DFT results

Task: estimate the TASK on r2SCAN geometries result for heavily doped GaAs (F-43m) with 3.12% substitution of Ga by Hf ([Hf] = 6.9×10²⁰ cm⁻³) (neutral dopants in a periodic supercell, undoped r2SCAN lattice parameters, without SOC) (remark: not checked against measurements).
Answer: computed mean energy of the majority-spin in-gap impurity band above the valence band maximum 1.60 eV, computed lower edge of the majority-spin in-gap impurity band relative to the VBM 1.51 eV, computed energy above E_v of the top of the majority-spin impurity band in the band gap 1.64 eV, fractional occupation of the majority-spin impurity band in the band gap 71 %, percentage hafnium character of the dopant-induced in-gap band in the majority spin channel 63 % and fraction of the majority-spin in-gap impurity band localized on the nearest neighbors of Hf 4 %